Calculated properties

Crystal  Space group  Case  Functional  Remark  Result
rhombohedral intermetallic Ni2ZnGa4  R-3m, no. 166  -  r²SCAN  -  occupation n_3d per Ni atom 8.9; Ni 3d-band center vs. E_F (occupied states) -2.21 eV; occupation n_3d per Zn atom 9.9; Zn 3d-band center vs. E_F (occupied states) -7.37 eV; occupation n_4s per Ga atom 1.2; Ga 4s-band center vs. E_F (occupied states) -6.39 eV
hexagonal rubidium chromium sulfide RbCr3S3  P63/m, no. 176  -  r²SCAN  -  m_h* (∥ c) 3.0 m_0
KMg4(PO4)3  Pnnm  -  HSE06  -  computed direct band gap 7.00 eV; computed E_gap with SO coupling 7.00 eV
monoclinic Cu(BF4)2  C2/m, no. 12  -  r2SCAN+rVV10  -  energy above the convex hull 38 meV/atom; cohesive energy per atom 4.85 eV/atom; ρ 3.19 g cm⁻³
YZr2Al6  P6/mmm  -  r²SCAN  -  absorption cross section per particle volume (C_abs/V) for a small sphere immersed in water, 400 to 700 nm 11 μm²/μm³; absorption cross section per particle volume (C_abs/V) for a small sphere immersed in water, 700 to 1350 nm 5.2 μm²/μm³
orthorhombic radium yttrium nickel oxide RaY2NiO5  Immm, no. 71  -  r2SCAN+U  -  mean Bader atomic volume of radium 25.5 Å³; mean Bader atomic volume of yttrium 12.4 Å³; mean Bader atomic volume of nickel 8.7 Å³; mean Bader atomic volume of oxygen 13.4 Å³
monoclinic cobalt tantalum telluride CoTaTe3  P21/m, no. 11  -  r2SCAN+rVV10  -  absolute local spin moment on Co including SOC 1.59 Bohr magnetons
tetragonal rhodium indium silicide Rh2InSi2  I4/mmm, no. 139  -  r²SCAN  -  ε_2 at 0.5 eV excluding the intraband (Drude) term 37; ε_2 at 0.75 eV excluding the intraband (Drude) term 29; ε_2 at 1 eV excluding the intraband (Drude) term 21; ε_2 at 1.25 eV excluding the intraband (Drude) term 12; ε_2 at 1.5 eV excluding the intraband (Drude) term 11; ε_2 at 2 eV excluding the intraband (Drude) term 11
orthorhombic cesium gadolinium silver telluride CsGd2Ag3Te5  Cmcm, no. 63  -  r2SCAN+rVV10 shifted to the HSE06 gap  -  refractive index in the long-wavelength limit 2.89; electronic part of the relative permittivity (ε_el) 8.36; refractive index at a wavelength of 589 nm 3.55; optical birefringence (λ → ∞) 0.166; birefringence at 589 nm 0.335; threshold energy for direct absorption of 1 per micrometer 1.89 eV
orthorhombic scandium ruthenium germanide ScRuGe2  Pbam, no. 55  99Ru Mössbauer effect  r²SCAN  -  mean IS (vs. metallic Ru) -0.42 mm/s
In(SH)Se  Cmc21  -  HSE06  -  computed direct band gap 2.23 eV; computed E_gap with SO coupling 2.17 eV
trigonal ordered K0.5Na0.5AgSe  P-3m1, no. 164  -  HSE06  -  computed direct band gap 0.99 eV; computed E_gap with SO coupling 0.95 eV
orthorhombic Rh3GeBi2  Cmc21, no. 36  -  r²SCAN  -  mean Bader charge on rhodium atoms -0.43 e; mean Bader charge on germanium atoms 0.37 e; mean Bader charge on bismuth atoms 0.46 e
orthorhombic CaHoCuSe2S  Cmcm, no. 63  -  HSE06  4f levels left out  computed direct band gap 2.27 eV
monoclinic calcium zinc nitride Ca2ZnN2  C2/m, no. 12  -  r2SCAN shifted to the HSE06 gap  -  computed onset energy in excess of the band gap E_g 0.05 eV; threshold energy for direct absorption of 10 per micrometer 2.61 eV; coefficient of direct absorption for 589 nm light 4.6 per μm; photovoltaic efficiency limit of a 0.5 μm film from direct optical transitions 30.5 %
La2RhPt3Al4  P-4m2  -  r²SCAN  -  La-site V_zz 5.06 ×10²¹ V/m²; EFG asymmetry (La) 0.58; magnitude of C_Q(La) 25.2 MHz; highest nuclear quadrupole resonance frequency of lanthanum 5.21 MHz; Rh-site V_zz 4.38 ×10²¹ V/m²; EFG asymmetry (Rh) 0.00